Simulation summary

At the DFT (LDA) level, RbFeMo2O8 (space group P-3m1) shows a net magnetic moment of 0.1 μB per atom.
When TiO2 (rutile, P42/mnm) is measured, the mean surface energy is 2.2 J/m² (surface enthalpy). At the PBE+U level, the (001) facet of rutile titanium dioxide (space group #136) (film 5.9 angstroms in thickness) (remark: doubtful: it includes the strain energy of another functional's geometry) shows a surface energy of 1.3 J/m².
At the DFT (r2SCAN) level, the (100) facet of orthorhombic NiZnAs2Te2 (space group #31) (film 6.5 angstroms in thickness) shows a work function of 4.6 eV.
At the DFT (r2SCAN) level, Mg3ZnTe2Se2 (space group Cmmm) shows a calculated band gap of 0.2 eV.
According to DFT-PBEsol, In substituting for Si (next to 4 Si) in Si5Ge3 (space group P-43m) (20% In) (remark: doubtful) has a net spin moment of the cell of 0.305 μB and a largest spin moment on one atom of 0.026 μB.
According to DFT-PBEsol, hexagonal rubidium iron chloride (RbFeCl3) (space group #194) has a net magnetic moment of 0.8 μB per atom.
According to HSE06@PBE, the (001) surface of AlTaO4 (space group C2/m) (12.3 Å film) has an electron affinity of 2.3 eV.
At the BLYP level, hexagonal intermetallic Rh3Al (space group #194) shows a calculated band gap of 0.0 eV.
Experiment gives undoped WO3 (P21/c) a band gap of 2.7 eV. According to DFT (r2SCAN), N substituting for O (next to 1 W) in WO3 (space group P-421m) (4.17% N) (remark: doubtful: the cells may differ in a second way, such as a distortion that only some of them made, so their differences needn't come from the stated change) has a calculated widest gap near the Fermi level of 0.692 eV and a calculated gap between filled and empty levels of 0.540 eV.
According to DFT-PBE, Ti2Co2NiSi4 (space group P3m1) has a density of states within about 0.2 eV of the Fermi level of 0.533 states/eV per atom.
According to DFT-PBE, the (100) facet of orthorhombic Ni2GeSi (space group #31) (film 10.2 angstroms in thickness) has a surface energy of 1.6 J/m².
At the DFT-PBEsol level, the (010) facet of monoclinic HZO (space group #11) (film 3.6 angstroms in thickness) (remark: doubtful: it includes the strain energy of another functional's geometry) shows a surface energy of 1.0 J/m².
According to DFT-PBE, neutral Vac_Al (site 4 of 4) in monoclinic intermetallic RhCu3Al8 (space group #5) (calculated in a cell of 36 atoms) has a mean outward shift of the defect site's first shell of neighbours of -0.023 Å and a largest shift of a host atom of 0.261 Å.
According to MACE-MPA-0 (machine-learned potential), rhombohedral Ga2Al3AsSb4 (space group #160) (remark: without LO-TO splitting) has a highest zone-center phonon frequency of 291 cm⁻¹.
According to DFT (r2SCAN), the (100) facet of orthorhombic RuAsN (space group #31) (film 5.7 angstroms in thickness) has an electron affinity of 4.8 eV.
According to hybrid DFT (HSE06), the (110) surface of Ba2PtH6 (space group Cmce) (10.9 Å film) has a calculated smallest direct gap of 2.931 eV.
According to PBE+D3(BJ), Bi_Te (site 1 of 4) in trigonal WMo3Se4Te4 (space group #156) (1/12 substitution) has a lattice constant a of 3.375 Å, a lattice constant c of 26.61 Å, a mean distance from the doped site to its 3 nearest neighbours of 2.876 Å and a change in volume per atom of -0.022 %.
At the DFT-PBEsol level, trigonal intermetallic Al6Co2Ni (space group #162) shows a formation energy of -0.2 eV per atom.
When the (110) surface of GaSb (F-43m) is measured, the ionisation energy is 4.76 eV (single crystal, (110) face, photoelectric threshold). According to DFT-PBE, the (110) facet of cubic gallium antimonide (film 6.6 angstroms in thickness) has an ionization potential of 4.6 eV.
Experimentally, Cu (fcc, Fm-3m) has a vacancy formation energy of 1.27 eV (monovacancy, quenching). According to DFT-PBE, neutral Vac_Cu in cubic copper (space group #225) (27-site supercell, all Δμ = 0 relative to the elemental phases) has a formation energy of 0.9 eV.
According to WC, BaSr (space group Pm-3m) (remark: doubtful: it includes the strain energy of another functional's geometry) has an energy of mixing from Sr and Ba in the Im-3m structure of 4.082 meV/atom.
According to BLYP, In_Hf (site 2 of 2) in monoclinic Hf2GeSiO8 (space group #5) (1/4 substitution) has a net spin moment of the cell of 0.999 μB and a largest spin moment on one atom of 0.084 μB.
According to DFT-PBE, Sb_Ge in cubic germanium nitride (space group #220) (1/12 substitution) (remark: doubtful) has a net spin moment of the cell of 0.455 μB and a largest spin moment on one atom of 0.079 μB.
At the DFT-PBE level, orthorhombic barium strontium silicide (BaSrSi4) (space group #20) shows a mean distance from Sr to its 8 nearest neighbours of 3.327 Å.